Task: estimate the r²SCAN+rVV10 result for initially bare InP(110), after adsorbing 8.2 HCl per nm² (1.47 nm² cell) (remark: a rebuilt layer, which a real surface needn't reach; from a provisional projection).
Answer: mean ICOHP of the intact back bonds to In before the modification (lifted surface P bonded to 2 H of the added atoms) -5.07 eV and mean ICOHP of the intact back bonds to In after the modification (lifted surface P bonded to 2 H of the added atoms) -4.38 eV

Q: What does r²SCAN+rVV10 give for initially bare C-type (bixbyite) In2O3(111) after HBr adsorption to a surface coverage of 3.4 per square nanometer (1.78 nm² cell) (remark: from a provisional projection)?
A: The mean ICOHP of the intact back bonds to In before the modification (surface O bonded to 1 H of the added atoms) is -4.17 eV and the mean ICOHP of the intact back bonds to In after the modification (surface O bonded to 1 H of the added atoms) is -2.80 eV.